First-principles data

[RPBE//r2SCAN+rVV10] Ge(110), with one H on each top Ge atom, after replacing 4.4 H per nm² by Cl, removal of one surface atom as GeCl4(g), 1.36 nm² cell (remark: not checked against measurements; an upper bound): minimum removal energy over the sites sampled, any ligands coming from the surface = 2.94 eV
[RPBE//r2SCAN+rVV10] initially unpassivated palladium (100) surface with chlorine adsorbed to an areal density of 3.3 atoms/nm², removal of one surface atom as PdCl2(g), 1.21 nm² surface cell (remark: not checked against measurements; an upper bound; its electronic state is in doubt; r2SCAN+rVV10's magnetism here may be an artefact): minimum removal energy over the sites sampled, any ligands coming from the surface = 3.78 eV
[rev-vdW-DF2//r2SCAN+rVV10] initially bare TiO₂-terminated tetragonal SrTiO₃(001) surface with 2 F in place of each of 9.9 O per nm², removal of one surface atom as TiF4(g), 1.21 nm² surface cell (remark: not checked against measurements; a rebuilt layer, which a real surface needn't reach; an upper bound; the slab may be too thin): minimum removal energy over the sites sampled, any ligands coming from the surface = 3.11 eV
[RPBE//r2SCAN+rVV10] initially bare Rh(111), after adsorbing 12.1 S per nm², removal of one surface atom as Rh(g), 0.75 nm² cell (remark: not checked against measurements; a rebuilt layer, which a real surface needn't reach; an upper bound; r2SCAN+rVV10's magnetism here may be an artefact): minimum removal energy over the sites sampled, any ligands coming from the surface = 5.40 eV
[r2SCAN+rVV10] Cl-covered Si(111) at 11.7 Cl atoms/nm², starting from the clean (2×2) reconstruction with adatoms and rest atoms, removal of one surface atom as SiCl2(g), 1.53 nm² surface cell (remark: not checked against measurements; a rebuilt layer, which a real surface needn't reach; an upper bound): minimum removal energy over the sites sampled, any ligands coming from the surface = 1.01 eV
[RPBE//r2SCAN+rVV10] monolayer-H-terminated 4H-SiC(0001̄), one H per surface C atom, after adsorbing 12.2 O per nm², removal of one surface atom as Si(g), 0.98 nm² surface cell (remark: not checked against measurements; a rebuilt layer, which a real surface needn't reach; an upper bound; on the hexagonally stacked one of this polytype's two terraces): minimum removal energy over the sites sampled, any ligands coming from the surface = 11.82 eV
[RPBE//r2SCAN+rVV10] initially unpassivated molybdenum (100) surface with hydrogen adsorbed to an areal density of 10.1 atoms/nm², removal of one surface atom as Mo(g), 0.79 nm² surface cell (remark: not checked against measurements; an upper bound; r2SCAN+rVV10's magnetism here may be an artefact): minimum removal energy over the sites sampled, any ligands coming from the surface = 5.98 eV
[rev-vdW-DF2//r2SCAN+rVV10] (010)-oriented NiSi (Pnma axes, b shortest) with 28.3 oxygen atoms per square nanometer adsorbed on its previously bare surface, removal of one surface atom as NiO(g), 1.13 nm² surface cell (remark: not checked against measurements; a rebuilt layer, which a real surface needn't reach; an upper bound; r2SCAN+rVV10's magnetism here may be an artefact; the starting surface has a lower form): minimum removal energy over the sites sampled, any ligands coming from the surface = 7.21 eV
[RPBE//r2SCAN+rVV10] initially clean ZrN(100) with 9.5 nm⁻² of N replaced, each by 3 F, removal of one surface atom as ZrF2(g), 0.84 nm² surface cell (remark: not checked against measurements; a rebuilt layer, which a real surface needn't reach; an upper bound; its electronic state is in doubt): minimum removal energy over the sites sampled, any ligands coming from the surface = 4.02 eV
[RPBE//r2SCAN+rVV10] initially unpassivated GaN(101̄0) with hydrogen adsorbed to an areal density of 12.2 atoms/nm², removal of one surface atom as NH3(g), 0.99 nm² surface cell (remark: not checked against measurements; an upper bound): minimum removal energy over the sites sampled, any ligands coming from the surface = 2.47 eV
[r2SCAN+rVV10] initially unpassivated iridium (100) surface with fluorine adsorbed to an areal density of 27.2 atoms/nm², removal of one surface atom as IrF6(g), 1.18 nm² surface cell (remark: not checked against measurements; a rebuilt layer, which a real surface needn't reach; an upper bound): minimum removal energy over the sites sampled, any ligands coming from the surface = 2.16 eV
[HSE06//r2SCAN+rVV10] HCl-adsorbed a-Al₂O₃ (5.4 HCl/nm², initially bare surface), removal of one surface atom as AlCl3(g), 1.11 nm² surface cell (remark: not checked against measurements; a rebuilt layer, which a real surface needn't reach; an upper bound; one patch of a glass that a learned potential made): minimum removal energy over the sites sampled, any ligands coming from the surface = 2.95 eV